First-principles data

Q: What does r2SCAN give for LiZn2Ta2F15 (R-3c)?
A: The hole self-trapping energy is 0.96 eV and the hole polaron level depth (ε_pol − E_VBM) is 3.53 eV.

Q: What does r2SCAN+rVV10 give for a (001) slab of Ag2CdGeTeSe3 (#8) (remark: may be polar)?
A: The surface energy per unit area is 0.8 J m⁻².